Calculated properties

α-cristobalite SiO₂(101) surface with 4.9 single silanols/nm², etch step (*O)2(*S)SiF + HCl(g) → (*O)2SiClF + *SH (HCl breaking the Si-S back bond; S in place of one of the site's O neighbours), A_cell = 1.63 nm² by HSE06-D3(BJ)//r2SCAN+rVV10 with a CCSD(T) cluster correction (remark: r2SCAN+rVV10 missed its lab check on barriers) => activation energy from the adsorbed state 1.50 eV, energy of the transition state with respect to the infinitely separated reactants 1.21 eV, E_a,rev 0.54 eV, overall reaction barrier, taken as the greatest climb from any state to one after it 1.50 eV